Computed values

InGaZnO4 (amorphous, low density, 4.75 g/cm³), O atom (bonded to 2 In, 1 Ga and 1 Zn; to 2 In and 1 Zn without the defect; 3.03 Å from the defect) at interstitial H (charge -1; as a hydroxyl; nearest metals Zn at 2.4 Å, In at 2.7 Å, Ga at 3.0 Å, Zn at 3.4 Å and Zn at 4.0 Å); HSE06 on r2SCAN geometries (remark: such values missed their lab check; a learned potential made the glass; metals trap two of the electrons, and in HSE06 such forms are almost never as stable as charge +1; includes a lasting rearrangement of the glass); quadrupole coupling C_Q of ¹⁷O: 3.93 MHz